{"compound": "bare AlN(10-10)", "system": "surface N atom (bonded to Al, and to C of the adsorbate; 1.9 Å above the adsorbate-free surface's top heavy atom) beside reacted W(CO)6 (split into C6O5W (on Al and N) and O (on Al)), coverage 1.08 per nm²", "method": "r²SCAN+rVV10", "remark": "other products may be lower", "N–Al bond length [Å]": 1.88, "substrate–adsorbate bond distance d(N–C) [Å]": 1.18}
{"compound": "cubic Mo", "space_group": "Im-3m, cubic", "system": "complex of off-centre F_Mo with one H interstitial, supercell with 108 lattice sites", "method": "RPBE on rescaled r²SCAN geometries", "remark": "not checked against measurements; may include binding to the vacancy beside F; the interaction reaches far, so further shells and periodic images may matter", "binding energy Eb in the most energetically favorable arrangement identified (positive values indicate attraction) [eV]": 0.904}
{"compound": "α-cristobalite SiO2(101) with 4.9 single silanols per nm²", "system": "etch step (*NH)SiF(CH3)2 + HF(g) → *NH2 + SiF2(CH3)2(g) (HF breaking the last Si-N back bond), 1.63 nm² cell", "method": "r²SCAN+rVV10", "slab HOMO energy vs. vacuum before the reaction step [eV]": -7.14, "vacuum-aligned LUMO level of the starting slab [eV]": -1.13, "position of the slab's highest occupied electronic level after the step and loss of any gaseous product (vacuum level set to zero) [eV]": -7.45, "lowest unoccupied energy level of the slab relative to vacuum after the reaction step and removal of any gaseous product [eV]": -1.41}
{"compound": "β-Ga2O3", "system": "Li at the Ga position, charge +1, spin 3/2, on the Ga site with 4 O at a mean 1.84 Å, about Cs symmetry, nucleus: Ga with 6 O at 1.93 to 2.06 Å, 2.03 Å from the atom with the most spin, mean of 2 alike", "method": "r²SCAN on HSE06 geometries", "remark": "the ground state is unsure; the isotropic part lacks core polarization; in a test radical the isotropic part was over 25% off the all-electron value", "Fermi contact term for ⁶⁹Ga [MHz]": -22.5, "b(⁶⁹Ga) (axial hf term, A∥ = a + 2b) [MHz]": -0.32}
{"compound": "hydroxylated (-111) face of monoclinic-phase HfO2 bearing 2.3 terminal and 2.3 bridging OH groups per square nanometer", "system": "N atom (in C9H17N2Zr; bonded to 2 C and Zr, and to Hf of the surface; one of 2 alike) of the adsorbed product of the step O-H* + ZrCp(NMe2)3 → O-Zr(C5H5)(NMe2)2* + HNMe2, areal coverage of 0.76 per square nanometer", "method": "HSE06 ΔSCF on r²SCAN+rVV10 geometries", "remark": "its lab check passed, but had no case like this; the product may have lower forms", "binding energy Eb of the nitrogen 1s level with respect to the vacuum level of the surface without adsorbates (calibrated to one measured line) [eV]": 403.12}
{"compound": "the reaction H2O* → OH* + H* on Ru(10-15) precovered with 1.8 PhEt per nm²", "system": "1.69 nm² cell, PhEt: ethylbenzene", "method": "rev-vdW-DF2", "remark": "not checked against measurements", "ΔE of reaction with adsorbates at infinite separation [eV]": -0.88}
{"compound": "the reaction Al(C2H5)3* → Al(C2H5)2* + C2H5* on Al-terminated Al3Ta(110) precovered with 2.9 N(CH3)2 per nm²", "system": "1.4 nm² cell", "method": "rev-vdW-DF2", "remark": "this method missed its lab check on clean surfaces' barriers; the layer rearranges into a higher form than its reference, and a lower one may exist; it binds differently on the clean surface; the clean surface's value is doubtful", "ΔEa,app (covered − clean), with gas-phase reference states [eV]": 0.87}
{"compound": "unmodified iridium (111)", "system": "ordered monolayer of the carboxylic acid C7H6O2 (R-COOH → RCOO* + ½ H2, R = phenyl), molecules packed at 4.49 per nm², 2 to a cell", "method": "rev-vdW-DF2", "average number of bonds anchoring the adsorbate to the surface [per molecule]": 2, "mean bonding distance between oxygen in the molecule and iridium in the surface [Å]": 2.10}
{"compound": "fluorinated monoclinic HfO2(-111), with 18.3 F per nm²", "system": "reaction Hf* + 4 F* + 3 iPrOH(g) → Hf vacancy + HfF(OiPr)3(g) + 3 HF(g) at a top Hf atom (originally bonded to 6 F; already out on the surface, 6.3 Å from its lattice site), in a rebuilt form of the surface, 1.31 nm² cell", "method": "rev-vdW-DF2//r²SCAN+rVV10", "remark": "r2SCAN+rVV10 missed its lab check on which materials etch; the surface has many rebuilt forms, and lower ones may exist; the surface is metastable, as it has a lower form", "overall reaction energy, normalised to the number of atoms removed [eV]": 3.16}
{"compound": "GaN:Al (P63mc, [Al] = 2.7×10²¹ cm⁻³, 6.25% of Ga sites)", "system": "neutral dopants in a periodic supercell, undoped r2SCAN lattice parameters, without SOC", "method": "LAK on r²SCAN geometries", "remark": "not checked against measurements", "ratio of free-carrier concentration in the host bands to dopant concentration": 0.00}
{"compound": "amorphous Ru80P20 with one Ru atom replaced by Li", "system": "average over sites", "method": "DFT-r2SCAN", "remark": "not checked against measurements; a learned potential made the glass", "ΔE_sub, reference: bulk Li, bulk Ru [eV]": -0.12}
{"compound": "4H-SiC", "system": "Ru interstitial defect, 4H polytype, charge -1, spin 1/2, about C1 symmetry, nucleus: C with 3 Si at 1.76 to 1.95 Å and 1 Ru at 2.00 Å, 2.0 Å from the atom with the most spin", "method": "r²SCAN on HSE06 geometries", "remark": "in a test radical the isotropic part was over 25% off the all-electron value", "¹³C isotropic hyperfine parameter a_iso [MHz]": 56.0, "dipolar ¹³C hyperfine coupling constant T (A∥ = a_iso + 2T) [MHz]": 28.8}
{"compound": "cubic Y2O3", "system": "complex of Al at the Y position and Al at the Y position, charge 0, C1 symmetry, local vibrational mode: the 3rd highest of 3, mostly of atoms other than the defect's Al and Al", "method": "HSE06 at r²SCAN's lattice", "remark": "its lab check passed, but had no case like this; the structure may be metastable in r2SCAN; may lie within the host's longitudinal optical band", "harmonic vibrational frequency [cm^-1]": 635}
{"compound": "Mo(110)/amorphous SiO2/Mo(110) with an excess of 1.8 O atoms nm⁻²", "system": "O atom (bonded to 2 Si at 1.62 Å and 1 La at 2.91 Å; bonded to the added La; 3.8 Å into the amorphous SiO2 from the electrode's outer plane) at La on Mo's site (1.6 Å into the amorphous SiO2 from the electrode's outer plane) in a stack", "method": "PBEsol ΔSCF on r²SCAN geometries", "remark": "atoms' shifts narrowly missed their lab check; one small model of the interface; the stack has a lower, rebuilt form; includes a wider rearrangement of the stack; atoms move off their sites; the oxide's binding energies are probably too high", "O 1s CEBE (zero at EF, scale calibrated to one measured line) [eV]": 533.02}
{"compound": "dissociation of adsorbed SiHSiH into 2 adsorbed SiH on Rh(100)", "method": "harmonic transition-state theory on r²SCAN+rVV10//rev-vdW-DF2", "remark": "the same calculation in rev-vdW-DF2 missed its lab check on barriers", "log10(k_rev/s⁻¹) at 300 °C, per site at unit coverages": 1.6}
{"compound": "monoclinic InGaZnO4", "space_group": "P2/m, monoclinic", "system": "S at the O position, ordered rows of Ga and Zn, defect charge 0, Cs point symmetry", "method": "PBEsol at r²SCAN's lattice", "remark": "the structure may be metastable in r2SCAN", "d(S–Ga) at the defect [Å]": 2.225}